Simulation summary

According to r2SCAN+rVV10, rhombohedral Bi2Se3(0001) covered by cubic FeCo(110) has a minimum distance across the interface d_min of 2.39 angstrom and a dipole-induced potential shift at the interface of -0.27 eV.